First-principles data

Formula; Symmetry; Functional; Remark; Result; measured
defect chalcopyrite HgGa2S4; -; PBE; -; "lattice constant a 5.646 Å; lattice constant c 10.419 Å"; a = 5.507, c = 10.23 Å (tetragonal)
pyrite-type NiS2; Pa-3; HSE06+D3; D3 may have made this false; lattice constant a 5.658 Å; a = 5.67 Å (pyrite type)